Simulation summary

According to GGA-PBE, rhombohedral germanium telluride ((0001) in-plane biaxial strain of -3%) has an elastic strain energy of 14.47 meV atom⁻¹ and an avg. in-plane stress (+ = tension) of -2.789 GPa.

According to GGA-PBEsol, ordered Mg0.5Zn0.5O (P3m1) (+3% [0001] uniaxial strain) has an elastic strain energy of 3.866 meV atom⁻¹ and an axial stress under uniaxial loading (tensile positive) of 3.828 GPa.

According to DFT-LDA, TiSiC2 (P-4m2) (-3% biaxial strain parallel to (110), zero out-of-plane strain) has an elastic strain energy of 30.24 meV atom⁻¹ and an avg. in-plane stress (+ = tension) of -14.77 GPa.

According to DFT-LDA, zinc-blende InP (F-43m) (-1% biaxial strain in the (001) plane) has an elastic strain energy of 1.496 meV atom⁻¹ and an avg. in-plane stress (+ = tension) of -0.973 GPa.

According to PET-OMat-S (machine-learned potential), nickeline (nickel arsenide) ((11-20) in-plane biaxial strain of -1%) has an elastic strain energy of 1.591 meV atom⁻¹ and an avg. in-plane stress (+ = tension) of -1.786 GPa.

According to r²SCAN, zinc-blende CdTe (F-43m) (-1.5% biaxial strain in the (001) plane) has an elastic strain energy of 2.231 meV atom⁻¹ and an avg. in-plane stress (+ = tension) of -0.621 GPa.

According to PET-MAD-S 1.6 (machine-learned potential), rock-salt barium selenide (Fm-3m) (uniaxial ε_[110] = -1.5%, ε⊥ = 0) has an elastic strain energy of 1.822 meV atom⁻¹ and an axial stress under uniaxial loading (tensile positive) of -1.088 GPa.

According to PBE+D3(BJ), cubic strontium chloride ((110) in-plane biaxial strain of +1%) has an elastic strain energy of 0.965 meV atom⁻¹ and an avg. in-plane stress (+ = tension) of 0.525 GPa.

At the MEAM (force field) level, 2H-aluminum nitride (uniaxial ε_[11-20] = -2.25%, ε⊥ = 0) shows an elastic strain energy of 5.720 meV atom⁻¹ and an axial stress under uniaxial loading (tensile positive) of -8.066 GPa.

According to SevenNet-l3i5 (machine-learned potential), Mo (Im-3m) (+0.75% shear strain between [110] and [001]) has an elastic strain energy of 0.045 meV atom⁻¹ and a shear component of the stress tensor of 0.121 GPa.

At the GGA-PBE level, antifluorite sodium telluride (-1% [001] uniaxial strain) shows an elastic strain energy of 0.391 meV atom⁻¹ and an axial stress under uniaxial loading (tensile positive) of -0.270 GPa.

At the PET-OMAD-S+D3(BJ) (machine-learned potential) level, InAlN2 (R3m) (+3% biaxial strain in the (0001) plane) shows an elastic strain energy of 21.79 meV atom⁻¹ and an avg. in-plane stress (+ = tension) of 8.760 GPa.

At the r²SCAN level, HfSiC2 (R3m) (-1.2% biaxial strain in the (0001) plane) shows an elastic strain energy of 4.250 meV atom⁻¹ and an avg. in-plane stress (+ = tension) of -4.383 GPa.

At the MEAM (force field) level, rock-salt NbC (Fm-3m) (+0.8% biaxial strain in the (111) plane) shows an elastic strain energy of 2.890 meV atom⁻¹ and an avg. in-plane stress (+ = tension) of 4.838 GPa.

At the GGA-PBEsol level, Ga2AlN3 (P3m1) ((0001) in-plane biaxial strain of -1%) shows an elastic strain energy of 3.337 meV atom⁻¹ and an avg. in-plane stress (+ = tension) of -4.753 GPa.

At the GFN1-xTB (tight binding) level, B2NP (Amm2) (-1.5% [100] uniaxial strain) shows an elastic strain energy of 3.248 meV atom⁻¹ and an axial stress under uniaxial loading (tensile positive) of -6.607 GPa.